DFT results

Compound; Symmetry; Functional; Mean bond length between the Cs site and its 6 nearest neighbours [Å]
Cs2AcLaSe4; P2/m; DFT-r2SCAN; 3.677
Cs5H3F2; #12; DFT-r2SCAN; 3.102
Cs2TlInBr4; P2/m; DFT-r2SCAN; 3.609
ordered FrCs1.5Rb0.5H3; #8; DFT-r2SCAN; 3.183
ScGaCs2O4; #10; DFT-r2SCAN; 2.982
Cs3Ag2AuCl6; C2/m; DFT-PBEsol; 3.448